DFT results

Within GGA-PBEsol, rhombohedral Hf₂VCr₂N₅ (space group R3m, #160) (remark: doubtful) is found to have a volume of 9.6 Å³/atom.
Within PBEsol+U, cubic Rb₂UBr₆ (space group Fm3̄m, #225) (+4.5% equibiaxial strain in (001)) is found to have a net moment of 0.22 μB/atom.
tetragonal Ca₂Cu₃AlGa₄ (space group P4̄m2, #115) was studied in TM (remark: doubtful: it includes the strain energy of another functional's geometry), where its energy of formation equals -0.32 eV/atom.
Within PBEsol+DMFT, Co3Ni (space group P-6m2) (at 4 GPa) is found to have a largest lasting moment of a d shell in the paramagnet of 0.717 μB, a largest instantaneous moment of a d shell of 1.592 μB and a mass enhancement of the quasiparticles of 2.034.